Calculated properties

| formula | symmetry | system | theory | atomic volume [Å3/atom] |
|---|---|---|---|---|
| Al2Cu6IrNi3 | P3m1, #156 | - | r2SCAN+rVV10 | 11.7 |
| MoNb3W4 | I4/mmm, #139 | at 5 GPa | PET-OMAD-S (machine-learned potential) | 15.9 |
| Al4Co2TaTi | Pmm2, #25 | -0.75% biaxial strain in the (010) plane | r²SCAN | 13.8 |
| C5CrMo2W2 | Amm2, #38 | -4.5% biaxial strain in the (001) plane | PET-OMat-S (machine-learned potential) | 9.4 |